Simulation summary

Rb2PdSi5S12 [P4/nbm]; DFT (r2SCAN); atomic volume: 28.9 A^3/atom